First-principles data

a mean-field microkinetic model on optB88-vdW//rev-vdW-DF2 (worse than guessing on published processes) predicts that the TiN film grown by thermal ALD from sequential TiBr₄ and NH₃ exposures, in that order, on N/Ti-terminated TiN(100) (doses: 10 Pa for 2 s then 100 Pa for 10 s, with 5 s purges) (remark: this model missed its lab check; the model lacks some of a nitride's states, so a lack of growth may be false; no growth of TiN; that may be false, as this functional puts deposition too far uphill) has a net N deposition per ALD cycle at 100 °C of 0.00 atoms/nm², a net Ti deposition per ALD cycle at 100 °C of 0.00 atoms/nm², a net N deposition per ALD cycle at 200 °C of 0.00 atoms/nm², a net Ti deposition per ALD cycle at 200 °C of 0.00 atoms/nm², a net N deposition per ALD cycle at 300 °C of 0.00 atoms/nm² and a net Ti deposition per ALD cycle at 300 °C of 0.00 atoms/nm².
a mean-field microkinetic model on r2SCAN+rVV10//rev-vdW-DF2 (worse than guessing on published processes) gives thermal ALD of TaN on N-terminated ε-TaN(10-11) from TaF5, then NH3 (doses: 10 Pa for 2 s then 100 Pa for 10 s, with 5 s purges) (remark: this model missed its lab check; the model lacks some of a nitride's states, so a lack of growth may be false; no growth of TaN; that may be false, as this functional puts deposition too far uphill; not yet steady) a net N deposition per ALD cycle at 100 °C of 0.019 atoms/nm² and a net Ta deposition per ALD cycle at 100 °C of 0.00 atoms/nm².